First-principles data

With rMS-RPBEl, we obtain for Si₂CAs₄ (space group Aea2, No. 41) (remark: doubtful: it includes the strain energy of another functional's geometry) a formation energy of 0.49 eV per atom. Calculations on InAl₂PSb₂ (space group Cm, No. 8) with DFT-r2SCAN yield a calculated smallest direct gap of 0.935 eV. With r²SCAN+D3(BJ), we obtain for Sn₂Ta₂SSe₇ (space group P3m1, No. 156) (-1.6% biaxial strain in the (0001) plane) a density of states within about 0.4 eV of the Fermi level of 0.306 states/eV per atom, an energy relative to the unstrained cell of 6.384 meV/atom and a mean in-plane stress, positive in tension of -2.731 GPa. With r²SCAN+D4, we obtain for CO₂ phase I (at 1 GPa) a calculated band gap of 7.59 eV. With DFT-HSE06, we obtain for Na3MoO4 (space group I-42m) a calculated band gap of 2.06 eV. With DFT-PBEsol, we obtain for Hf2MnAu9 (space group P4/mmm) (on the lattice of Nb2MnAu9) a mean distance to the nearest neighbour of 2.863 Å and a mean distance from the Hf site to its 12 nearest neighbours of 2.907 Å. With MACE-MPA-0 (machine-learned potential), we obtain for Ca₂ZnO₃ (space group Immm, No. 71) a lowest optical phonon at the zone centre (negative if imaginary) of -120.8 cm⁻¹. With DFT-HSE06, we obtain for Hf₂TiGe₂ (space group P4/mbm, No. 127) a calculated band gap of 0.00 eV. Calculations on HfNb₂Si₂C₅ (space group R3m, No. 160) (-4.5% biaxial strain in the (0001) plane, other dimensions held) with OFR2 yield a density of states within about 0.2 eV of the Fermi level of 0.396 states/eV per atom. With WC, we obtain for FeAlSn (space group I4mm, No. 107) a volume of 15.3 Å³ per atom. Calculations on RuFe₂ZnC (space group P4/mmm, No. 123) with TM yield a density of states within about 0.2 eV of the Fermi level of 0.591 states/eV per atom, a spin polarisation near the Fermi level of -64.36 % and a largest spin moment on one atom of 1.972 μB. Calculations on BaNbP₂ (space group R-3m, No. 166) with PET-OMat-S (machine-learned potential) yield a shear modulus (Hill average) of 44.46 GPa, a Young's modulus (Hill average) of 112.2 GPa, an elastic constant C11 of 125.0 GPa, an elastic constant C12 of 33.49 GPa, an elastic constant C13 of 64.14 GPa and an elastic constant C33 of 146.0 GPa.